Simulation summary

Calculations on the P_O defect (5-fold site) in Li3TaO4 (space group P2/c) (1 of 16 replaced) with DFT-PBEsol yield a length of lattice vector a of 5.296 Å, a cell parameter along the b axis of 6.094 Å, a cell length c of 5.237 Å, an average distance from the dopant site to its 5 nearest neighbors of 2.416 Å and a ΔV/V (per-atom volumes) of 6.507 %. Calculations on Cd3Hg3S5Te (space group Cm) with DFT-PBEsol yield a length of lattice vector a of 7.289 Å, a cell parameter along the b axis of 12.63 Å and a cell length c of 6.879 Å. With DFT-r2SCAN, we obtain for the O_F defect in ZnReF6 (space group R-3) (4.17% O-doped) a length of lattice vector a of 5.079 Å, a cell length c of 13.91 Å, an average distance from the dopant site to its 2 nearest neighbors of 1.886 Å and a ΔV/V (per-atom volumes) of -0.112 %. With DFT-r2SCAN, we obtain for the Pb_Fe defect (site 2 of 2) in 6H-BaFeO3 (space group P63/mmc) (1 of 6 replaced) a length of lattice vector a of 5.707 Å, a cell length c of 14.12 Å, an average distance from the dopant site to its 6 nearest neighbors of 2.156 Å and a ΔV/V (per-atom volumes) of 6.377 %. With DFT-r2SCAN, we obtain for the Cd_In defect (site 2 of 4) in In4GaAl3N8 (space group Pm) (1 of 8 replaced) a length of lattice vector a of 7.893 Å, a cell parameter along the b axis of 3.285 Å, a cell length c of 8.025 Å, an average distance from the dopant site to its 4 nearest neighbors of 2.241 Å and a ΔV/V (per-atom volumes) of 0.197 %. With DFT-PBEsol, we obtain for Hf4CrN3 (space group P63/mmc) a length of lattice vector a of 3.152 Å and a cell length c of 24.37 Å. Calculations on the Sn_In defect (next to 11 Au and 1 In) in Au8In3 (space group C2/m) (1 of 9 replaced) with DFT-r2SCAN yield a length of lattice vector a of 9.536 Å, a cell parameter along the b axis of 4.175 Å, a cell length c of 10.55 Å, an average distance from the dopant site to its 12 nearest neighbors of 3.013 Å and a ΔV/V (per-atom volumes) of 0.400 %. Calculations on Sb substituting for Mg (site 1 of 3) in K2Mg3SiP4 (space group C2) (1 in 9) with DFT-r2SCAN yield a length of lattice vector a of 5.968 Å, a cell parameter along the b axis of 13.86 Å, a cell length c of 6.047 Å, an average distance from the dopant site to its 4 nearest neighbors of 2.639 Å and a ΔV/V (per-atom volumes) of 3.013 %.